loss of one H atom from adsorbed CH3NC(CH3)NCH2 to the Ru(10-15) surface, leaving CH3NC(CH3)NCH* and H*; harmonic transition-state theory on r2SCAN+rVV10//rev-vdW-DF2 (remark: the same calculation in rev-vdW-DF2 missed its lab check on barriers); log10 of the rate constant of the forward reaction in s⁻¹ at 200 °C 6.6; log10 of the rate constant of the forward reaction in s⁻¹ at 300 °C 7.6; log10 of the rate constant of the forward reaction in s⁻¹ at 400 °C 8.4; lg(k_rev/s⁻¹) at 300 °C, site-normalised, unit coverages 6.1; log10 of the reaction probability per gas-surface collision at 300 °C 0.0
surface reaction N2H4(ads) + I(ads) → NH2NH(ads) + HI(ads) on Mo(111); harmonic transition-state theory on rev-vdW-DF2 (remark: this method missed its lab check on barriers); common logarithm of the rate constant of the forward reaction in s⁻¹ per site, at 200 °C and unit coverages -9.1; common logarithm of the rate constant of the forward reaction in s⁻¹ per site, at 300 °C and unit coverages -4.9; common logarithm of the rate constant of the forward reaction in s⁻¹ per site, at 400 °C and unit coverages -2.0; lg(k_rev/s⁻¹) at 300 °C, site-normalised, unit coverages 4.7